Simulation summary

- MoNi [P4/mmm, tetragonal], +0.8% biaxial strain in the (001) plane: WC electronic DOS in a window of about ±0.2 eV centered on the Fermi energy 1.065 states/eV per atom, mean magnitude of the group velocity on the Fermi surface 3.864 10⁵ m/s
- TiCo2Be [Fm-3m, cubic]: DFT-PBEsol (remark: doubtful) electronic DOS in a window of about ±0.2 eV centered on the Fermi energy 0.164 states/eV per atom
- rock-salt VH [Fm-3m]: DFT-PBE electronic DOS in a window of about ±0.2 eV centered on the Fermi energy 0.809 states/eV per atom, mean magnitude of the group velocity on the Fermi surface 2.942 10⁵ m/s
- zinc blende SnGe: DFT (LDA) (remark: doubtful) electronic DOS in a window of about ±0.2 eV centered on the Fermi energy 0.037 states/eV per atom
- FeB-type manganese monoboride, spins ferromagnetic: DFT (r2SCAN) electronic DOS in a window of about ±0.2 eV centered on the Fermi energy 0.210 states/eV per atom, spin polarisation in the vicinity of the Fermi level -21.19 %, maximum site-projected spin moment 2.264 μ_B
- InGaAsSb [R3m, rhombohedral], +2% uniaxial strain along [0001], other dimensions held: DFT-PBEsol electronic DOS in a window of about ±0.2 eV centered on the Fermi energy 0.128 states/eV per atom, E_strain 3.401 meV atom⁻¹, uniaxial stress σ (positive in tension) 1.920 GPa
- HfTi2N3 [P-3m1, trigonal]: DFT-PBEsol electronic DOS in a window of about ±0.2 eV centered on the Fermi energy 0.351 states/eV per atom
- Nb4CN3 [Imm2, orthorhombic], +2.4% uniaxial strain along [010]: DFT-PBEsol electronic DOS in a window of about ±0.2 eV centered on the Fermi energy 0.399 states/eV per atom, E_strain 14.05 meV atom⁻¹, uniaxial stress σ (positive in tension) 17.34 GPa